First-principles data

PET-OMat-S (machine-learned potential) predicts that NbMoAl10 (#148) (uniaxial strain ∥ [0001]: -2%) has an energy relative to the unstrained cell of 3.467 meV/atom and a uniaxial stress, positive in tension of -3.483 GPa.
MEAM (force field) gives Co7Cu (#12) (uniaxial strain ∥ [001]: +0.5%) an energy relative to the unstrained cell of 0.166 meV/atom and a uniaxial stress, positive in tension of 0.928 GPa.
SevenNet-l3i5+D3(BJ) (machine-learned potential) gives NaSi (sodium monosilicide) (#15) (+1.6% biaxial strain parallel to (001)) an energy relative to the unstrained cell of 1.288 meV/atom and a mean in-plane stress, positive in tension of 0.573 GPa.
MACE-MPA-0 (machine-learned potential) predicts that HfWO5 (#5) (+1.2% biaxial strain parallel to (100)) has an energy relative to the unstrained cell of 2.689 meV/atom and a mean in-plane stress, positive in tension of 2.772 GPa.
PBEsol predicts that NaAlTe2 (I4/mcm) (-1.5% biaxial strain in the (001) plane, other dimensions held) has an energy relative to the unstrained cell of 2.844 meV/atom and a mean in-plane stress, positive in tension of -0.947 GPa.
EAM (force field) gives Fe3Co8Pd (#10) (-2% biaxial strain parallel to (010)) an energy relative to the unstrained cell of 3.343 meV/atom and a mean in-plane stress, positive in tension of -2.510 GPa.
r2SCAN predicts that ordered Ba0.5Sr0.5TiO3 (#225) (uniaxial strain ∥ [110]: +0.5%) has an energy relative to the unstrained cell of 0.250 meV/atom and a uniaxial stress, positive in tension of 1.487 GPa.
PBE predicts that Li2ZnOSe (#123) (+2.4% uniaxial deformation along [100], cell otherwise fixed) has an energy relative to the unstrained cell of 2.430 meV/atom and a uniaxial stress, positive in tension of 2.665 GPa.
PBE+D3(BJ) predicts that SnSSe (Cm) (+2.4% biaxial strain in the (100) plane) has an energy relative to the unstrained cell of 5.760 meV/atom and a mean in-plane stress, positive in tension of 1.522 GPa.
PBE gives ordered Hf0.75Zr0.25SiS (#107) (+1.6% biaxial strain parallel to (100)) (remark: doubtful) an energy relative to the unstrained cell of 7.025 meV/atom.
vdW-DF gives HfSnS2Se2 (Pm) (+0.8% biaxial strain in the (100) plane) an energy relative to the unstrained cell of 1.083 meV/atom and a mean in-plane stress, positive in tension of 0.748 GPa.
PET-OMat-S+D3(BJ) (machine-learned potential) gives GaAl2P3 (#156) (-2.4% biaxial strain parallel to (0001)) an energy relative to the unstrained cell of 14.53 meV/atom and a mean in-plane stress, positive in tension of -4.907 GPa.
PBE gives ordered Mg0.5Cd0.5S0.5Te0.5 (#160) (+0.5% biaxial strain parallel to (11-20)) an energy relative to the unstrained cell of 0.253 meV/atom and a mean in-plane stress, positive in tension of 0.358 GPa.
PET-OMat-S+D3(BJ) (machine-learned potential) gives In8N5P3 (#156) (+3% biaxial strain parallel to (0001), zero out-of-plane strain) an energy relative to the unstrained cell of 19.84 meV/atom and a mean in-plane stress, positive in tension of 5.190 GPa.
PET-OMAD-S (machine-learned potential) gives hunchunite (Au2Pb) (-1.6% biaxial strain parallel to (001)) an energy relative to the unstrained cell of 1.432 meV/atom and a mean in-plane stress, positive in tension of -0.808 GPa.
WC gives SiO2 (Ima2) (-1% biaxial strain in the (001) plane) an energy relative to the unstrained cell of 1.356 meV/atom and a mean in-plane stress, positive in tension of -1.200 GPa.
MEAM (force field) predicts that AlN (aluminium nitride) (#216) (-0.8% biaxial strain parallel to (001)) has an energy relative to the unstrained cell of 0.817 meV/atom and a mean in-plane stress, positive in tension of -1.606 GPa.
r2SCAN predicts that Li2TaNbO6 (C2) (-1% biaxial strain in the (100) plane) has an energy relative to the unstrained cell of 1.307 meV/atom and a mean in-plane stress, positive in tension of -1.485 GPa.
r2SCAN gives Sc2GaN3 (#164) (-1.2% biaxial strain parallel to (0001)) an energy relative to the unstrained cell of 5.162 meV/atom and a mean in-plane stress, positive in tension of -6.587 GPa.
rigid-ion Morse (force field) predicts that scheelite zirconium orthogermanate (uniaxial strain ∥ [001]: +0.75%) has an energy relative to the unstrained cell of 0.610 meV/atom and a uniaxial stress, positive in tension of 2.417 GPa.
MACE-MPA-0 (machine-learned potential) predicts that ScSi2TaO8 (I-4m2) (+0.75% biaxial strain in the (110) plane) has an energy relative to the unstrained cell of 1.262 meV/atom and a mean in-plane stress, positive in tension of 2.485 GPa.
PET-MAD-S 1.6 (machine-learned potential) gives a sheet of MoSTe (-1.5% biaxial strain in its plane) an energy relative to the unstrained cell of 5.367 meV/atom and a mean in-plane stress, positive in tension of -1.820 N/m.
PBEsol gives ordered Sn1.5Ge1.5N4 (#6) (+1.5% biaxial strain parallel to (001)) an energy relative to the unstrained cell of 3.343 meV/atom and a mean in-plane stress, positive in tension of 2.782 GPa.
PBEsol predicts that ordered K0.5Rb0.5AuO2 (#38) (-1% biaxial strain parallel to (001)) has an energy relative to the unstrained cell of 1.416 meV/atom and a mean in-plane stress, positive in tension of -0.898 GPa.
r2SCAN gives SnPbCd2Zn4Te8 (#6) (-1.2% biaxial strain parallel to (010)) an energy relative to the unstrained cell of 1.707 meV/atom and a mean in-plane stress, positive in tension of -0.643 GPa.
PET-OMAD-S+D3(BJ) (machine-learned potential) gives Bi3AlO6 (#146) (-1.5% biaxial strain parallel to (0001)) an energy relative to the unstrained cell of 4.637 meV/atom and a mean in-plane stress, positive in tension of -3.559 GPa.
PET-OMat-S (machine-learned potential) predicts that CuNiSe2 (#156) (-2% biaxial strain parallel to (0001)) has an energy relative to the unstrained cell of 6.709 meV/atom and a mean in-plane stress, positive in tension of -2.779 GPa.
PBE+D3(BJ) predicts that zinc-blende InP (F-43m) (+3% biaxial strain in the (001) plane) has an energy relative to the unstrained cell of 11.43 meV/atom and a mean in-plane stress, positive in tension of 2.303 GPa.
PET-OMat-S (machine-learned potential) gives Ba2SnTiO6 (#123) (-1% biaxial strain parallel to (110)) an energy relative to the unstrained cell of 2.779 meV/atom and a mean in-plane stress, positive in tension of -3.262 GPa.
PET-OMat-S (machine-learned potential) gives Mg2Pt (P6222) (+2% biaxial strain in the (10-10) plane, other dimensions held) an energy relative to the unstrained cell of 7.924 meV/atom and a mean in-plane stress, positive in tension of 3.176 GPa.
PBEsol predicts that HfO2 (hafnium dioxide) (#137) (+2% biaxial strain parallel to (110)) (remark: doubtful) has an energy relative to the unstrained cell of 10.81 meV/atom.
SevenNet-0 (machine-learned potential) predicts that ordered Cd0.25Zn0.75S0.75Se0.25 (#160) (+1% biaxial strain parallel to (0001)) has an energy relative to the unstrained cell of 1.609 meV/atom and a mean in-plane stress, positive in tension of 1.131 GPa.